First-principles data

We ran DFT-PBEsol on Ca₂Pd₂Ge in Fdd2 and found that its formation enthalpy is -0.78 eV per atom.
We ran PET-MAD-S 1.6 (machine-learned potential) on Hg₅STe₄ in Imm2 and found that its formation enthalpy is -0.20 eV per atom.
When a 2D form of TiSnSe₄ in C2/m (number of layers: 1) is calculated with r2SCAN+rVV10 (remark: doubtful: it includes the strain energy of another functional's geometry), the formation enthalpy is -0.74 eV per atom.
When a 2D form of Hf₂ZrSeS₅ is calculated with DFT-PBEsol, the formation enthalpy is -1.55 eV per atom.